Calculated properties

C at the Σ13 (510)[001] symmetric tilt grain boundary in fcc Cu, Γ = 1/0.98 atoms/nm² | r2SCAN meta-GGA (remark: not checked against measurements) | free-surface segregation energy from an interstitial site in bulk Cu (negative if bound), solute left where the cleavage finds it: -1.08 eV
monoclinic HfO2 [P21/c], Ir on Hf's site, net spin 1 μB at charge 0 and 0 μB at charge -1 | HSE06 hybrid DFT (remark: such values missed their lab check) | spectral width of the emission at T = 0 K (e⁻ capture, initial q = 0): 0.51 eV
α-cristobalite SiO2(101) with 4.9 NH2 per nm², reaction NH2* + aniline → NHPh* + NH3 (surface group's replacement), 1.63 nm² cell | HSE06-D3(BJ)//r²SCAN+rVV10 (remark: not checked against measurements; the surface is metastable, as it has a lower form) | adsorption energy prior to reaction (negative values indicate binding): -0.78 eV | energy of reaction ΔEr (reactants and products both separated): -0.32 eV | relative energy of the adsorbed product state before desorption (separated reactants = 0): -0.76 eV | ΔE for desorption of the volatile product: 0.44 eV
gaseous Ru(Me-amd)2(CO)2, name: dicarbonylbis(N,N'-dimethylacetamidinato)ruthenium | ωB97M-V without VV10//ωB97X-D3(BJ) (remark: not checked against measurements) | orientationally averaged static electronic polarizability: 29.0 Å³
loss of one H atom from adsorbed CHCHCHC to the surface, forming CCHCHC* and H*, on Al-terminated CuAl2(001) (θ phase) | harmonic transition-state theory on rev-vdW-DF2 (remark: this method missed its lab check on barriers) | decadic logarithm of the forward rate coefficient in s⁻¹ at 200 °C: 0.9 | decadic logarithm of the forward rate coefficient in s⁻¹ at 300 °C: 3.1 | decadic logarithm of the forward rate coefficient in s⁻¹ at 400 °C: 4.7 | log10 kb (s⁻¹ per site, unit coverages) at 300 °C: 6.9
In-Ga-Zn oxide (amorphous, 1:4:1 metal atomic ratio), O atom (bonded to 1 In and 2 Ga at 1.86 to 2.09 Å), pristine, quenched model 2 | LAK on r²SCAN geometries (remark: such values missed their lab check; a learned potential made the glass) | C_Q(¹⁷O): 4.86 MHz
HMe-amd adsorbed on Al/Co-terminated CoAl(110), HMe-amd: N,N'-dimethylacetamidine | r²SCAN+rVV10//rev-vdW-DF2 (remark: the same calculation in rev-vdW-DF2 missed its lab check; the slab's lower magnetic state isn't used) | surface binding energy of the adsorbate, Eb (negative if bound): -2.18 eV | reaction energy to form it from the gases CH4, NH3 and H2: 2.97 eV
amorphous-phase InGaZnO4, O atom (bonded to 2 Ga and 1 Zn; 1.91 Å from the defect) at interstitial H (charge +1; as a hydroxyl; nearest metals In at 2.6 Å, Ga at 2.7 Å, Zn at 2.7 Å, Zn at 2.8 Å and Ga at 3.0 Å) | r2SCAN meta-GGA (remark: such values missed their lab check; a learned potential made the glass) | C_Q(¹⁷O): 4.33 MHz | η (EFG): 0.61